Computed values

| crystal | space group | system | functional | remark | result | measured |
|---|---|---|---|---|---|---|
| Sb4SeS3I4 | Pm, #6 | - | PBE+D3 | - | E_form -0.5 eV/atom | - |
| As2Se3 | - | neutral As vacancy (V_As) (6-fold site) in a sheet, Se-rich limit, 30-atom supercell | GGA-PBE | - | defect formation enthalpy ΔH_f 2.2 eV | - |
| CrOCl | Pmmn | sheet, 2 layers | HSEsol | - | calculated energy band gap 3.2 eV | bulk CrOCl (Pmmn): band gap 2.8 eV |
| Ge3C | P3m1, #156 | neutral interstitial H (H_i), Ge-rich limit, 36-atom supercell | GGA-PBE | doubtful: it includes the strain energy of another functional's geometry | defect formation enthalpy ΔH_f 0.2 eV | - |
| TeSe | P4/mmm, #123 | (110) surface, 8.6-Å-thick slab | PW91 | doubtful | DOS near E_F (about ±0.2 eV) 0.668 states/eV per atom | - |
| Ge3Si5 | Pm | - | MACE-MPA-0 (machine-learned potential) | - | volume per atom 21 Å3/atom | - |
| ScInZr2N4 | R3m, #160 | neutral In antisite on the Zr site (In_Zr) (site 1 of 2), 32 atoms per supercell, pure elements as reference | GGA-PBEsol | - | defect formation enthalpy ΔH_f 5.6 eV | - |
| Li2GeTeO6 | R3 | neutral Te vacancy, 40-atom cell, from the pure elements | r²SCAN | doubtful: it includes the strain energy of another functional's geometry | defect formation enthalpy ΔH_f 11.7 eV | - |